With PBEsol, we obtain for a neutral Ti-site vacancy (V_Ti) (11-fold site) in Ti₂Si (space group P31m) (27-atom host supercell, Si-rich regime) a ΔEf of 2.94 eV.
With MACE-MPA-0 (machine-learned potential), we obtain for neutral Se on the Pb site (Se_Pb) in Pb₂SrCs₂Se₄ (space group C2/m) (27-atom supercell, referenced to the pure elements) a ΔEf of 1.25 eV.
Calculations on a neutral N vacancy (next to 5 Sc and 1 Y) in YSc6InN8 (space group C2/m) (32-atom cell, from the pure elements) with HSE06 (remark: doubtful: it includes the strain energy of another functional's geometry) yield a ΔEf of 3.86 eV.
With PET-MAD-S 1.6 (machine-learned potential), we obtain for a neutral Hg-site vacancy (V_Hg) (site 2 of 2) in ordered Cd₀.₂₅Hg₀.₇₅Te (space group P4̄m2) (32-atom supercell, referenced to the pure elements) a ΔEf of 1.44 eV.